First-principles data

- methylated amorphous SiO2 with 2.8 Si-CH3/nm² and 1.4 OH/nm² (model of SiOCH), reaction [CHO2]* + Ru(tmm)(CO)3 → [CHO2]Ru(tmm)(CO)2* + CO (Ru(tmm)(CO)3 = tricarbonyl(trimethylenemethane)ruthenium) at a full inhibitor layer of HCOOH (bound by HCOOH + OH* → CHO2* + H2O; 1.4 per nm²), less one molecule per cell,, surface cell area 1.45 nm², p = 10 Pa: transition-state theory on HSE06-D3(BJ)//r2SCAN+rVV10 (remark: not checked against measurements; from a constrained structure, not a true saddle; one patch of a glass that a learned potential made; the slab may have a lower form; with estimated vibrations) log10(net TOF / s⁻¹) at 150 °C, without competing reactions -17.9, log10(net TOF / s⁻¹) at 250 °C, without competing reactions -14.6, log10(net TOF / s⁻¹) at 350 °C, without competing reactions -12.3